Simulation summary

formula, space group, system, functional, remark, result
Ca2Rh3NiGa4, P-4m2, "neutral point defect Ga_Rh (4-fold site), 30-atom cell, from the pure elements", r2SCAN+SOC, doubtful: it includes the strain energy of another functional's geometry, formation energy 1.31 eV
Ca2Rh6B, Fm-3m, "neutral point defect Rh_Ca, 36-atom cell", HSE06 hybrid DFT, -, density of states within about 0.4 eV of the Fermi level 0.557 states/eV per atom
MnFeAl2(100), I-4m2, 5.4 Å film, DFT-LDA, -, magnetic moment 1.21 μB/atom
Hf3Rh2PdGaAl2, Amm2, "(010) surface, 18.6 Å film", r2SCAN+D3(BJ)-ATM+SOC, -, density of states within about 0.2 eV of the Fermi level 0.553 states/eV per atom